DFT results

* (10-10) Si3Sn surface [P-3m1], H-passivated thin film, t = 10.5 Å: GGA-PBE distance between the slab's top and bottom atomic planes, not counting H 8.461 angstrom, shortest distance between non-H atoms 2.366 angstrom
* (10-11) Ge2Sn surface [P-3m1], H-passivated thin film, t = 6.9 Å: GGA-PBEsol distance between the slab's top and bottom atomic planes, not counting H 4.391 angstrom, shortest distance between non-H atoms 2.450 angstrom
* (11-20) GeSi surface [R-3m], H-passivated thin film, t = 5.9 Å: GGA-PBE distance between the slab's top and bottom atomic planes, not counting H 3.915 angstrom, shortest distance between non-H atoms 2.354 angstrom
* (11-20) GeSn surface [R-3m], H-passivated thin film, t = 4.4 Å: GGA-PBE distance between the slab's top and bottom atomic planes, not counting H 2.283 angstrom, shortest distance between non-H atoms 2.473 angstrom
* hexagonal-diamond Ge [P63/mmc], (11-20) surface, 12.0 Å film, hydrogen-capped: GGA-PBEsol distance between the slab's top and bottom atomic planes, not counting H 9.928 angstrom, shortest distance between non-H atoms 2.437 angstrom
* (11-20) Ge2SiSn surface [R3m], H-passivated thin film, t = 6.2 Å: GGA-PBEsol distance between the slab's top and bottom atomic planes, not counting H 4.279 angstrom, shortest distance between non-H atoms 2.396 angstrom
* (100) Ge5Si surface [Imm2], H-passivated thin film, t = 8.0 Å: GGA-PBEsol distance between the slab's top and bottom atomic planes, not counting H 5.926 angstrom, shortest distance between non-H atoms 2.391 angstrom
* Si [C2/m], (110) surface, 6.5 Å film, hydrogen-capped: GGA-PBEsol distance between the slab's top and bottom atomic planes, not counting H 5.809 angstrom, shortest distance between non-H atoms 2.324 angstrom
* (110) Ge2Si3 surface [C2/m], H-passivated thin film, t = 7.7 Å: GGA-PBEsol distance between the slab's top and bottom atomic planes, not counting H 7.432 angstrom, shortest distance between non-H atoms 2.339 angstrom
* (010) Ge3Si2Sn surface [Imm2], H-passivated thin film, t = 6.1 Å: GGA-PBEsol distance between the slab's top and bottom atomic planes, not counting H 4.215 angstrom, shortest distance between non-H atoms 2.384 angstrom
* diamond (carbon), (110) face, H-passivated thin film, t = 13.8 Å: r2SCAN meta-GGA distance between the slab's top and bottom atomic planes, not counting H 12.55 angstrom, shortest distance between non-H atoms 1.522 angstrom
* Ge4Si [C2/m], (100) surface, 17.2 Å film, hydrogen-capped: GGA-PBEsol distance between the slab's top and bottom atomic planes, not counting H 16.00 angstrom, shortest distance between non-H atoms 2.387 angstrom
* (100) SiSn surface [Pmm2], H-passivated thin film, t = 14.7 Å: GGA-PBEsol distance between the slab's top and bottom atomic planes, not counting H 12.85 angstrom, shortest distance between non-H atoms 2.348 angstrom
* (100) Ge4SiSn surface [Imm2], H-passivated thin film, t = 4.1 Å: GGA-PBEsol distance between the slab's top and bottom atomic planes, not counting H 2.111 angstrom, shortest distance between non-H atoms 2.381 angstrom
* (11-20) Si5Sn surface [P3m1], H-passivated thin film, t = 6.0 Å: r2SCAN meta-GGA distance between the slab's top and bottom atomic planes, not counting H 4.269 angstrom, shortest distance between non-H atoms 2.343 angstrom
* (010) GeSi3 surface [Imm2], H-passivated thin film, t = 12.8 Å: GGA-PBEsol distance between the slab's top and bottom atomic planes, not counting H 10.34 angstrom, shortest distance between non-H atoms 2.340 angstrom
* Si2GeSn [R3m], (11-20) surface, 4.1 Å film, hydrogen-capped: GGA-PBEsol distance between the slab's top and bottom atomic planes, not counting H 2.159 angstrom, shortest distance between non-H atoms 2.347 angstrom
* (10-10) 4H-silicon carbide surface, H-passivated thin film, t = 5.3 Å: DFT-LDA distance between the slab's top and bottom atomic planes, not counting H 4.388 angstrom, shortest distance between non-H atoms 1.865 angstrom
* SnSi2 [I41/amd], (101) surface, 12.0 Å film, hydrogen-capped: GGA-PBEsol distance between the slab's top and bottom atomic planes, not counting H 10.96 angstrom, shortest distance between non-H atoms 2.336 angstrom
* (10-10) wurtzite germanium carbide surface, H-passivated thin film, t = 8.4 Å: GGA-PBEsol distance between the slab's top and bottom atomic planes, not counting H 6.497 angstrom, shortest distance between non-H atoms 1.968 angstrom
* (100) GeSi4 surface [C2/m], H-passivated thin film, t = 11.3 Å: GGA-PBE distance between the slab's top and bottom atomic planes, not counting H 10.18 angstrom, shortest distance between non-H atoms 2.350 angstrom
* (110) zinc-blende tin carbide surface [F-43m], H-passivated thin film, t = 5.3 Å: r2SCAN meta-GGA distance between the slab's top and bottom atomic planes, not counting H 3.553 angstrom, shortest distance between non-H atoms 2.164 angstrom
* SnGeSi [P3m1], (11-20) surface, 6.2 Å film, hydrogen-capped: GGA-PBEsol distance between the slab's top and bottom atomic planes, not counting H 4.283 angstrom, shortest distance between non-H atoms 2.391 angstrom
* (010) GeSi4Sn surface [Imm2], H-passivated thin film, t = 6.0 Å: GGA-PBEsol distance between the slab's top and bottom atomic planes, not counting H 4.089 angstrom, shortest distance between non-H atoms 2.341 angstrom